DFT results

Q: What does r2SCAN-D4//ωB97X-D3(BJ) give for the gas-phase dissociative ionization e⁻ + SbMe2(OiPr) → SbMe(OiPr)⁺ + CH3 + 2 e⁻ (remark: not checked against measurements)?
A: The reaction threshold energy from thermochemistry at 0 K is 9.32 eV.

Q: What does r2SCAN+rVV10 give for wurtzite-structure ZnO with 2.08% cation-site occupancy by zirconium and 2.08% charge-compensating metal-site vacancies (stress-free, one quasi-random Zn46ZrO48 cell, single domain) (remark: not checked against measurements)?
A: The piezoelectric tensor component e33 is 1.45 C/m², the piezoelectric tensor component e31 is -0.62 C/m², the piezoelectric tensor component e15 is -0.49 C/m² and the effective piezoelectric stress coefficient e31,f of a clamped film is -1.42 C/m².

Q: What does DD-r2SCAN give for the V_O-Al_Hf associate in monoclinic HfO2 (on the O site with 4 Hf neighbours at a mean 2.20 Å, net spin 0 μB at charge -1 and 1 μB at charge -2) (remark: the pair isn't bound at some charges; the host also self-traps holes; such values missed their lab check)?
A: The FWHM at 0 K of the luminescence from hole capture by a centre of charge -2 is 0.50 eV.

Q: What does r2SCAN with half a core hole give for an O atom (neighbours Ga at 1.90 Å (which has 4 O), In at 2.13 Å (5 O), In at 2.23 Å (6 O), In at 2.43 Å (6 O)) in low-density a-InGaZnO4 (ρ = 4.75 g/cm³) (defect-free, quenched sample 8, rearranged to a lower form, 1 eV broadening, energy scale calibrated to ZnO's measured peak) (remark: such values missed their lab check; a learned potential made the glass)?
A: The rising-edge energy at 0.25 Mb in the O K-edge absorption spectrum is 531.89 eV, the spectral centroid Ec of the oxygen K-edge absorption in the range 528 to 548 eV is 538.70 eV, the position of the 1st of 3 absorption peaks at the O K edge is 535.8 eV, the photon energy of O K-edge absorption peak 2 of 3 is 540.2 eV and the energy position of peak 3 of 3 in the O K-edge absorption spectrum is 546.1 eV.